Q: What does HSE06 hybrid DFT give for the francium yttrium sulfide FrYS2 (space group R-3m)?
A: The volume is 29.8 Å³/atom.

Task: estimate the EAM (force field) result for WMo2Co2 (space group I4mm).
Answer: volume 14.2 Å³/atom

Q: What does r2SCAN+D3(BJ) give for Nb2 S2 Se4 W1 (space group Cm)?
A: The volume is 20.9 Å³/atom.

Q: What does MACE-MPA-0 (machine-learned potential) give for YTi2Ru3 (space group P4/mmm)?
A: The volume is 16.3 Å³/atom.

Q: What does HSE06 hybrid DFT give for the strontium silver tantalum sulfide SrAgTaS4 (space group P21/m) (remark: doubtful: it relaxed to a cell whose proportions differ from the given one's by over 8%)?
A: The volume is 26.9 Å³/atom.

Task: estimate the r2SCAN meta-GGA result for the scandium bismuth sulfide Sc2BiS (space group Pmmn).
Answer: volume 22.6 Å³/atom

Q: What does r2SCAN+rVV10 give for YNi4GaAl2 intermetallic (space group R-3m)?
A: The volume is 14.2 Å³/atom.

Q: What does r2SCAN+SOC give for Ti3AuAl2 intermetallic (space group Cmmm)?
A: The volume is 16.0 Å³/atom.